With LAK on r2SCAN geometries, we obtain for an O atom (bonded to 4 In; 3.70 Å from the defect) at interstitial H (charge +1; as a hydroxyl; nearest metals In at 2.6 Å, In at 2.7 Å, In at 2.7 Å, In at 3.0 Å and In at 3.1 Å) in a-InGaZnO (In:Ga:Zn = 4:1:1) (remark: such values missed their lab check; a learned potential made the glass) a quadrupole coupling C_Q of ¹⁷O of -3.17 MHz.
Calculations on an O atom (bonded to 2 In, 1 Ga and 1 Zn; 2.82 Å from the defect) at interstitial H (charge +1; as a hydroxyl; nearest metals Zn at 2.3 Å, In at 2.6 Å, Ga at 2.8 Å, Zn at 2.9 Å and Ga at 2.9 Å) in a-InGaZnO (In:Ga:Zn = 1:3:2) with LAK on r2SCAN geometries (remark: such values missed their lab check; a learned potential made the glass; includes a lasting rearrangement of the glass) yield a quadrupole coupling C_Q of ¹⁷O of 2.80 MHz.
Calculations on an O atom (bonded to 1 In and 2 Ga at 1.84 to 2.18 Å) in amorphous ternary oxide containing indium and gallium in a mole ratio of 2 to 1 (melt-quench model no. 8, without defects) with r2SCAN with semicore states (remark: such values missed their lab check; a learned potential made the glass) yield a quadrupole coupling C_Q of ¹⁷O of -3.85 MHz.
Calculations on an O atom (bonded to 1 In, 2 Ga and 1 Zn; 2.40 Å from the defect) at an O vacancy holding one H (charge -1; as H on metal; the missing O was bonded to 2 Ga and 1 Zn; nearest metals Ga at 1.4 Å, Zn at 1.9 Å, Ga at 2.3 Å, Ga at 3.0 Å and Zn at 3.4 Å) in amorphous InGaZnO4 with DFT-r2SCAN (remark: such values missed their lab check; a learned potential made the glass; it may ionize in a larger cell; metals trap two of the electrons, and in HSE06 such forms are almost never as stable as charge +1; the sign means little, as η is near 1) yield a quadrupole coupling C_Q of ¹⁷O of 2.62 MHz and a field-gradient asymmetry η of 0.96.
Calculations on an O atom (bonded to 1 In and 2 Ga; 2.62 Å from the defect) at an O vacancy holding two H (charge 0; as two H on metals; the missing O was bonded to 1 In and 2 Ga; nearest metals Ga at 1.6 Å, Ga at 2.1 Å, In at 2.4 Å, Ga at 3.2 Å and Ga at 3.6 Å) in amorphous ternary oxide containing indium and gallium in a mole ratio of 1 to 5 with LAK on r2SCAN geometries (remark: such values missed their lab check; a learned potential made the glass) yield a quadrupole coupling C_Q of ¹⁷O of 4.38 MHz.
With LAK on r2SCAN geometries, we obtain for an O atom (bonded to 1 In and 3 Ga at 1.90 to 2.19 Å) in amorphous ternary oxide containing indium and gallium in a mole ratio of 1 to 2 (melt-quench model no. 7, without defects) (remark: such values missed their lab check; a learned potential made the glass; the sign means little, as η is near 1) a quadrupole coupling C_Q of ¹⁷O of 2.55 MHz.
With LAK on r2SCAN geometries, we obtain for an O atom (bonded to 2 In and 1 Ga at 1.83 to 2.20 Å) in a-InGaZnO (In:Ga:Zn = 10:1:1) (melt-quench model no. 5, without defects) (remark: such values missed their lab check; a learned potential made the glass) a quadrupole coupling C_Q of ¹⁷O of 3.97 MHz.
Calculations on an O atom (bonded to 2 Ga and 2 Zn; 3.94 Å from the defect) at interstitial H (charge +1; as a hydroxyl; nearest metals Ga at 2.3 Å, Zn at 2.5 Å, Zn at 2.5 Å, Ga at 2.9 Å and Ga at 3.1 Å) in amorphous ternary oxide containing gallium and zinc in a mole ratio of 2 to 1 with LAK on r2SCAN geometries (remark: such values missed their lab check; a learned potential made the glass) yield a quadrupole coupling C_Q of ¹⁷O of -3.31 MHz.